With r2SCAN+rVV10, we obtain for Ni2Hf2GeTe5 [#166] a formation energy of -0.57 eV/atom.
With a fit to the RPA's screening (on r2SCAN's bands), we obtain for Zn2Ti3O8 [P3] an inverse range of the screening of 1.33 Å⁻¹.
Calculations on TlPr2MnTe5 [#12] with r2SCAN meta-GGA yield a density of 6.05 g/cm³ and an energy above competing phases of 56 meV/atom.
Calculations on Ba4CoFeN4 [P4/mmm] with r2SCAN meta-GGA yield a volume of 21.9 Å³/atom.